Simulation summary

## Ca2BiZnO5 in Cmc21
DFT-r2SCAN results
electron density-of-states effective mass: 2.2 m_e
effective density of states in the conduction band at 300 K: 8.1e+19 cm^-3
energy separation to the next conduction band of the same spin: 0.00 eV
hole effective mass m_p*: 7.4 m_e
density of states effective mass of holes: 12 m_e
300 K effective density of valence-band states N_V: 1.1e+21 cm^-3

## NaLiZnP2O7 in No. 20
DFT-r2SCAN results
electron density-of-states effective mass: 0.51 m_e
effective density of states in the conduction band at 300 K: 9.1e+18 cm^-3
CB1–CB2 separation: 2.60 eV
hole effective mass m_p*: 5.8 m_e
density of states effective mass of holes: 7.1 m_e
300 K effective density of valence-band states N_V: 4.7e+20 cm^-3

## Ba5Tm8Zn4O21 in I4/m
DFT-r2SCAN results
electron density-of-states effective mass: 3.3 m_e
effective density of states in the conduction band at 300 K: 1.5e+20 cm^-3
CB1–CB2 separation: 0.20 eV
hole effective mass m_p*: 1.5 m_e
density of states effective mass of holes: 2.2 m_e
300 K effective density of valence-band states N_V: 8e+19 cm^-3

## TlMnAuCl6 (thallium manganese gold chloride) in No. 5
r2SCAN+U+rVV10 results
electron density-of-states effective mass: 3.6 m_e
effective density of states in the conduction band at 300 K: 1.7e+20 cm^-3
energy separation to the next conduction band of the same spin: 0.07 eV
hole effective mass m_p*: 2.7 m_e
density of states effective mass of holes: 4.0 m_e
300 K effective density of valence-band states N_V: 2e+20 cm^-3

## NiTi2(PO4)3 in No. 167
r2SCAN+U results
electron density-of-states effective mass: 13 m_e
effective density of states in the conduction band at 300 K: 1.1e+21 cm^-3
energy separation to the next conduction band of the same spin: 0.00 eV
spin splitting between the conduction band edges: 0.67 eV
hole effective mass m_p*: 8.5 m_e
density of states effective mass of holes: 6.2 m_e

## C15H11Br2CuN2O in No. 2
r2SCAN+rVV10 results
electron density-of-states effective mass: 3.8 m_e
effective density of states in the conduction band at 300 K: 1.9e+20 cm^-3
CB1–CB2 separation: 0.16 eV
density of states effective mass of holes: 17 m_e
300 K effective density of valence-band states N_V: 1.8e+21 cm^-3
energy separation between the two highest valence bands: 0.54 eV

## RbTlS (rubidium thallium sulfide) in No. 156
r2SCAN+rVV10 results
electron density-of-states effective mass: 0.30 m_e
effective density of states in the conduction band at 300 K: 4.2e+18 cm^-3
CB1–CB2 separation: 2.88 eV
hole effective mass m_p*: 1.3 m_e
density of states effective mass of holes: 3.7 m_e
300 K effective density of valence-band states N_V: 1.8e+20 cm^-3

## Li3Dy2ErSe6 (lithium dysprosium erbium selenide) in No. 12
DFT-r2SCAN results
electron density-of-states effective mass: 1.1 m_e
effective density of states in the conduction band at 300 K: 3.1e+19 cm^-3
CB1–CB2 separation: 0.57 eV
hole effective mass m_p*: 0.77 m_e
density of states effective mass of holes: 2.2 m_e
300 K effective density of valence-band states N_V: 8e+19 cm^-3

## Sr4Bi4Mn2Nb4O23 in C2/m
r2SCAN+U results
electron density-of-states effective mass: 1.4 m_e
effective density of states in the conduction band at 300 K: 4e+19 cm^-3
energy separation to the next conduction band of the same spin: 0.00 eV
hole effective mass m_p*: 2.7 m_e
density of states effective mass of holes: 4.6 m_e
300 K effective density of valence-band states N_V: 2.5e+20 cm^-3

## Al2VCl8 (aluminum vanadium chloride) in No. 15
r2SCAN+U+rVV10 results
electron density-of-states effective mass: 13 m_e
effective density of states in the conduction band at 300 K: 1.2e+21 cm^-3
energy separation to the next conduction band of the same spin: 0.01 eV
density of states effective mass of holes: 20 m_e
300 K effective density of valence-band states N_V: 2.2e+21 cm^-3
energy separation to the next valence band of the same spin: 0.04 eV

## Sc2OI3 in No. 12
r2SCAN+rVV10 results
electron density-of-states effective mass: 1.5 m_e
effective density of states in the conduction band at 300 K: 4.8e+19 cm^-3
CB1–CB2 separation: 0.73 eV
hole effective mass m_p*: 8.2 m_e
density of states effective mass of holes: 9.1 m_e
300 K effective density of valence-band states N_V: 6.9e+20 cm^-3

## SnGe3Te4 in No. 31
r2SCAN+rVV10 results
electron density-of-states effective mass: 1.1 m_e
effective density of states in the conduction band at 300 K: 2.8e+19 cm^-3
CB1–CB2 separation: 0.00 eV
hole effective mass m_p*: 0.23 m_e
density of states effective mass of holes: 0.55 m_e
300 K effective density of valence-band states N_V: 1e+19 cm^-3

## CsKCdF4 in I4mm
DFT-r2SCAN results
electron density-of-states effective mass: 0.52 m_e
effective density of states in the conduction band at 300 K: 9.4e+18 cm^-3
CB1–CB2 separation: 2.70 eV
hole effective mass m_p*: 3.0 m_e
density of states effective mass of holes: 12 m_e
300 K effective density of valence-band states N_V: 1.1e+21 cm^-3

## Cs4Pb3Cl10 (cesium lead chloride) in No. 139
r2SCAN+rVV10 results
electron density-of-states effective mass: 0.90 m_e
effective density of states in the conduction band at 300 K: 2.1e+19 cm^-3
CB1–CB2 separation: 0.00 eV
hole effective mass m_p*: 0.36 m_e
density of states effective mass of holes: 0.63 m_e
300 K effective density of valence-band states N_V: 1.3e+19 cm^-3

## AgVO3 (silver metavanadate) in No. 63
DFT-r2SCAN results
electron density-of-states effective mass: 1.6 m_e
effective density of states in the conduction band at 300 K: 5.1e+19 cm^-3
CB1–CB2 separation: 0.58 eV
hole effective mass m_p*: 1.9 m_e
density of states effective mass of holes: 4.4 m_e
300 K effective density of valence-band states N_V: 2.3e+20 cm^-3

## CsSrTaO4 (cesium strontium tantalum oxide) in No. 11
DFT-r2SCAN results
electron density-of-states effective mass: 0.54 m_e
effective density of states in the conduction band at 300 K: 1e+19 cm^-3
CB1–CB2 separation: 1.11 eV
hole effective mass m_p*: 5.9 m_e
density of states effective mass of holes: 11 m_e
300 K effective density of valence-band states N_V: 9.1e+20 cm^-3

## Tl2RuCl4F2 in No. 12
r2SCAN+rVV10 results
electron density-of-states effective mass: 9.6 m_e
effective density of states in the conduction band at 300 K: 7.5e+20 cm^-3
energy separation to the next conduction band of the same spin: 0.00 eV
hole effective mass m_p*: 3.3 m_e
density of states effective mass of holes: 6.2 m_e
300 K effective density of valence-band states N_V: 3.9e+20 cm^-3

## GaAl3O6 in P-1
DFT-r2SCAN results
electron density-of-states effective mass: 0.38 m_e
effective density of states in the conduction band at 300 K: 5.9e+18 cm^-3
CB1–CB2 separation: 2.21 eV
hole effective mass m_p*: 3.4 m_e
density of states effective mass of holes: 4.2 m_e
300 K effective density of valence-band states N_V: 2.2e+20 cm^-3

## LiAl5S8 (lithium aluminum sulfide) in No. 216
DFT-r2SCAN results
electron density-of-states effective mass: 0.86 m_e
effective density of states in the conduction band at 300 K: 2e+19 cm^-3
CB1–CB2 separation: 0.00 eV
hole effective mass m_p*: 1.1 m_e
density of states effective mass of holes: 7.3 m_e
300 K effective density of valence-band states N_V: 5e+20 cm^-3

## Zn5Te4Se in No. 156
r2SCAN+rVV10 results
electron density-of-states effective mass: 0.21 m_e
effective density of states in the conduction band at 300 K: 2.4e+18 cm^-3
CB1–CB2 separation: 0.43 eV
hole effective mass m_p*: 0.84 m_e
density of states effective mass of holes: 1.2 m_e
300 K effective density of valence-band states N_V: 3.4e+19 cm^-3

## RaPtH6 (radium platinum hydride) in No. 166
DFT-r2SCAN results
electron density-of-states effective mass: 1.3 m_e
effective density of states in the conduction band at 300 K: 3.6e+19 cm^-3
CB1–CB2 separation: 3.44 eV
hole effective mass m_p*: 1.4 m_e
density of states effective mass of holes: 5.2 m_e
300 K effective density of valence-band states N_V: 3e+20 cm^-3

## MgAlNpO6 (magnesium aluminum neptunium oxide) in No. 163
DFT-r2SCAN results
electron density-of-states effective mass: 17 m_e
effective density of states in the conduction band at 300 K: 1.8e+21 cm^-3
CB1–CB2 separation: 0.00 eV
hole effective mass m_p*: 2.7 m_e
density of states effective mass of holes: 2.8 m_e
300 K effective density of valence-band states N_V: 1.2e+20 cm^-3

## CsCd(NO2)3 (cesium cadmium nitrite) in No. 146
DFT-r2SCAN results
electron density-of-states effective mass: 30 m_e
effective density of states in the conduction band at 300 K: 4.1e+21 cm^-3
CB1–CB2 separation: 0.02 eV
hole effective mass m_p*: 1.9 m_e
density of states effective mass of holes: 7.5 m_e
300 K effective density of valence-band states N_V: 5.1e+20 cm^-3

## Mg2Cd2TeSe3 in No. 5
r2SCAN+rVV10 results
electron density-of-states effective mass: 0.17 m_e
effective density of states in the conduction band at 300 K: 1.8e+18 cm^-3
CB1–CB2 separation: 1.38 eV
hole effective mass m_p*: 0.91 m_e
density of states effective mass of holes: 1.5 m_e
300 K effective density of valence-band states N_V: 4.5e+19 cm^-3

## Rb3PbCr2Cl9 (rubidium lead chromium chloride) in No. 5
r2SCAN+U+rVV10 results
electron density-of-states effective mass: 2.0 m_e
effective density of states in the conduction band at 300 K: 7.2e+19 cm^-3
energy separation to the next conduction band of the same spin: 0.53 eV
spin splitting between the conduction band edges: 1.65 eV
hole effective mass m_p*: 1.6 m_e
density of states effective mass of holes: 0.99 m_e

## Sr6YGa(BO3)6 in No. 148
DFT-r2SCAN results
electron density-of-states effective mass: 0.54 m_e
effective density of states in the conduction band at 300 K: 1e+19 cm^-3
CB1–CB2 separation: 0.79 eV
hole effective mass m_p*: 21 m_e
density of states effective mass of holes: 23 m_e
300 K effective density of valence-band states N_V: 2.7e+21 cm^-3

## CeGaSe2 (cerium gallium selenide) in No. 11
DFT-r2SCAN results
electron density-of-states effective mass: 7.5 m_e
effective density of states in the conduction band at 300 K: 5.1e+20 cm^-3
energy separation to the next conduction band of the same spin: 0.00 eV
hole effective mass m_p*: 36 m_e
density of states effective mass of holes: 19 m_e
300 K effective density of valence-band states N_V: 2.1e+21 cm^-3

## SrThN2 (strontium thorium nitride) in No. 194
DFT-r2SCAN results
electron density-of-states effective mass: 1.2 m_e
effective density of states in the conduction band at 300 K: 3.4e+19 cm^-3
CB1–CB2 separation: 1.06 eV
hole effective mass m_p*: 0.87 m_e
density of states effective mass of holes: 1.3 m_e
300 K effective density of valence-band states N_V: 3.8e+19 cm^-3

## BiNiF5 (bismuth nickel fluoride) in No. 15
r2SCAN+U results
electron density-of-states effective mass: 6.5 m_e
effective density of states in the conduction band at 300 K: 4.2e+20 cm^-3
energy separation to the next conduction band of the same spin: 0.27 eV
hole effective mass m_p*: 2.7 m_e
density of states effective mass of holes: 3.7 m_e
300 K effective density of valence-band states N_V: 1.8e+20 cm^-3

## CsNpOsO6 (cesium neptunium osmium oxide) in No. 74
DFT-r2SCAN results
electron density-of-states effective mass: 4.4 m_e
effective density of states in the conduction band at 300 K: 2.3e+20 cm^-3
energy separation to the next conduction band of the same spin: 0.21 eV
hole effective mass m_p*: 0.83 m_e
density of states effective mass of holes: 3.5 m_e
300 K effective density of valence-band states N_V: 1.7e+20 cm^-3

## ScVO4 (scandium vanadate) in No. 14
DFT-r2SCAN results
electron density-of-states effective mass: 2.0 m_e
effective density of states in the conduction band at 300 K: 7.2e+19 cm^-3
CB1–CB2 separation: 0.29 eV
hole effective mass m_p*: 2.3 m_e
density of states effective mass of holes: 4.6 m_e
300 K effective density of valence-band states N_V: 2.5e+20 cm^-3

## Cr2MoSiO6 in No. 1
r2SCAN+U results
electron density-of-states effective mass: 4.1 m_e
effective density of states in the conduction band at 300 K: 2.1e+20 cm^-3
energy separation to the next conduction band of the same spin: 0.24 eV
spin splitting between the conduction band edges: 0.71 eV
hole effective mass m_p*: 2.2 m_e
density of states effective mass of holes: 1.5 m_e